When BaIrSi (space group P213) is calculated with r²SCAN, the bulk modulus is 84 GPa.
We ran r²SCAN+rVV10 on Hg5Cd5Te2S8 (space group I-4) and found that its bulk modulus is 54 GPa.
When Cs7In8Sb8As3Te (space group P21) is calculated with r²SCAN+rVV10, the bulk modulus is 21 GPa.
When Ti(CO3)2 (titanium(IV) carbonate) (space group P21/c) is calculated with r²SCAN, the bulk modulus is 29 GPa.